DFT results

AlGaP2 on Si at +1.25% strain, cation first
functional: HSE06 with PBE spin-orbit shift and PBE potential alignment
remark: positive if it keeps its carrier in the second material
valence band edge offset: 1.16 eV
ΔEc: 0.0774 eV